Crystal & Symmetry & System & Theory & Remark & Result \\
\hline
monoclinic Ga$_2$Se$_3$ & - & substitutional Cl impurity at the Se site (site 2 of 3), site fraction 1/30 & r2SCAN meta-GGA & - & lattice parameter a 6.732 Å; b-axis lattice constant 11.84 Å; c lattice constant 6.701 Å; mean dopant-site bond length (CN = 3) 2.550 Å; relative change in volume per atom 1.005 % \\
chalcopyrite CuGaS$_2$ & I$\bar{4}$2d, tetragonal & substitutional Ru impurity at the Cu site, site fraction 1/10 & DFT-LDA & - & net spin magnetization integrated over the cell 3 μ_B; maximum site-projected spin moment 1.706 μ_B \\
rhombohedral Zr$_2$TiVN$_4$ & R3m, rhombohedral & - & HSE03 & - & theoretical band-gap energy 0.00 eV \\
SiGe & P1 & neutral Si vacancy (site 1 of 7), 28-atom cell & r2SCAN+rVV10 & doubtful: a label or description may not fit the structure that was computed & theoretical E$_{LUMO}$ − E$_{HOMO}$ 0.000 eV \\
monoclinic Ni$_2$Ru$_2$Co$_4$Si$_3$Ge & Pm, monoclinic & - & HSE06 hybrid DFT & doubtful & mean atomic volume 11.8 Å³/atom \\
monoclinic CdSbP & C2, monoclinic & - & HISS & - & theoretical band-gap energy 1.03 eV \\
monoclinic K$_4$ThO$_4$ & C2/m, monoclinic & - & HSE06 hybrid DFT & - & theoretical band-gap energy 2.53 eV \\
orthorhombic TiNbMoCo & Imm2, orthorhombic & - & PET-OMat-S (machine-learned potential) & - & E$_{form}$ -0.06 eV/atom \\
Fe4Co & Fmmm & (010) surface, 7.9 Å film & r2SCAN meta-GGA & doubtful: two programs disagree under PBEsol & electronic DOS in a window of about ±0.2 eV centered on the Fermi energy 0.731 states/eV per atom; degree of spin polarisation around E$_F$ -61.88 % \\
HfMoAs & P31m & neutral O interstitial, 27-atom cell, from the pure elements & HSE06 hybrid DFT & doubtful: it includes the strain energy of another functional's geometry & defect formation enthalpy ΔH$_f$ -1.30 eV \\
hexagonal Ba$_5$Zn$_3$Cd$_3$ & P$\bar{6}$m2, hexagonal & - & HSE06 hybrid DFT & doubtful: it includes the strain energy of another functional's geometry & Ba$_5$Zn$_6$–Ba$_5$Cd$_6$ mixing energy (P$\bar{6}$m2 endmembers as reference) -5.315 meV atom⁻¹ \\
CoMnS3 & P21/m & - & r2SCAN meta-GGA & - & electronic DOS in a window of about ±0.2 eV centered on the Fermi energy 0.349 states/eV per atom; degree of spin polarisation around E$_F$ 99.89 %; maximum site-projected spin moment 3.713 μ_B \\
(100) tetragonal MgPt$_2$Ni surface & I4/mmm, tetragonal & film thickness 3.9 Å & DFT (PBEsol) & - & work function φ 4.17 eV \\
Ba2GeAs2 & P21/c & Sb substituting for As (site 2 of 2), 1 in 16 & r2SCAN meta-GGA & - & substitution energy E$_{sub}$ 0.42 eV \\
(110) monoclinic Ba$_2$Sn$_3$O$_8$ surface & C2/m, monoclinic & film thickness 17.1 Å & HSE06 hybrid DFT & - & surface energy 0.80 J/m² \\
(100) orthorhombic NiAuSn$_2$ surface & Pmmn, orthorhombic & film thickness 5.8 Å & r2SCAN meta-GGA & - & surface energy 0.75 J/m² \\
tetragonal Sc$_3$AuO & I4/mcm, tetragonal & neutral Au vacancy, supercell size: 30 atoms, reference: pure elements & vdW-DF-cx & doubtful: it includes the strain energy of another functional's geometry & defect formation enthalpy ΔH$_f$ 4.24 eV \\
orthorhombic LaIrGa$_3$ & Fmm2, orthorhombic & - & DFT (PBEsol) & - & electronic DOS in a window of about ±0.4 eV centered on the Fermi energy 0.561 states/eV per atom \\
tetragonal Tl$_2$CdGeS$_4$ & I$\bar{4}$2m, tetragonal & - & PET-MAD-S 1.6 (machine-learned potential) & - & lowest ω$_{opt}$(Γ) (< 0 if imaginary) 15.72 cm^-1 \\
tetragonal PtS & P4$_2$/m, tetragonal & substitutional Mo impurity at the Pt site (site 3 of 3), site fraction 1/16 & rVV10 & - & net spin magnetization integrated over the cell 3.925 μ_B; maximum site-projected spin moment 2.600 μ_B \\
triclinic Si$_7$Ge$_3$Sn$_4$ & P1, triclinic & neutral Sn on the Ge site (next to 4 Sn), 28-atom simulation cell & r2SCAN meta-GGA & - & theoretical E$_{LUMO}$ − E$_{HOMO}$ 0.000 eV \\
tetragonal Ti$_2$MnIr$_2$NiAl$_2$ & P$\bar{4}$m2, tetragonal & - & DFT-LDA & - & electronic DOS in a window of about ±0.4 eV centered on the Fermi energy 0.489 states/eV per atom \\
Ta2Mn3Ni & R-3m & - & DFT (PBEsol) & - & electronic DOS in a window of about ±0.4 eV centered on the Fermi energy 0.976 states/eV per atom \\
rhombohedral Co$_3$Ni & R$\bar{3}$m, rhombohedral & - & r2SCAN+rVV10 & - & electronic DOS in a window of about ±0.2 eV centered on the Fermi energy 0.845 states/eV per atom; average v$_F$ 3.636 10⁵ m/s; degree of spin polarisation around E$_F$ -69.53 %; maximum site-projected spin moment 1.933 μ_B \\
rhombohedral Al$_4$Zr$_3$O$_{12}$ & R$\bar{3}$, rhombohedral & - & HSE06 hybrid DFT & - & mass density 4.802 g/cm3; average nearest-neighbour interatomic distance 1.897 Å; lattice parameter a 5.021 Å; c lattice constant 27.26 Å; average distance from Zr to its 6 nearest neighbors 2.100 Å \\
(10$\bar{1}$0) rhombohedral Cs$_4$RbCuSb$_2$ surface & R$\bar{3}$m, rhombohedral & film thickness 9.1 Å & r2SCAN meta-GGA & - & work function φ 1.37 eV \\
orthorhombic Ca$_2$MgPt$_4$Ge$_3$ & C222, orthorhombic & substitutional Au impurity at the Pt site (site 2 of 3), site fraction 1/12 & DFT (PBEsol) & - & substitution energy E$_{sub}$ 0.91 eV \\
SnGe6Se3Te4 & Cm & neutral Se vacancy (site 1 of 3), 42-atom cell, from the pure elements & r2SCAN+rVV10 & doubtful: it includes the strain energy of another functional's geometry & defect formation enthalpy ΔH$_f$ 2.98 eV \\
Nb3WSeTe7 & Cm & - & rVV10 & - & lattice parameter a 6.350 Å; b-axis lattice constant 3.666 Å; c lattice constant 27.88 Å \\
VNi2Al & P4/mmm & (110) surface, 9.3 Å film & HSE06 hybrid DFT & doubtful: the cells may be in different spin or electronic states, so their differences needn't come from the stated change & work function φ 4.51 eV \\
orthorhombic La$_2$Pt$_3$SnSi$_4$ & C222, orthorhombic & substitutional Ga impurity at the Si site (site 2 of 3), site fraction 1/12 & DFT (PBEsol) & - & substitution energy E$_{sub}$ 0.38 eV \\
tetragonal V$_8$N & P4$_2$/mnm, tetragonal & - & PET-OMAD-S (machine-learned potential) & - & G$_{VRH}$ 59.11 GPa; VRH Young's modulus 161.0 GPa; C$_{11}$ 270.2 GPa; C$_{12}$ 173.8 GPa; C$_{13}$ 137.5 GPa; C$_{33}$ 308.8 GPa \\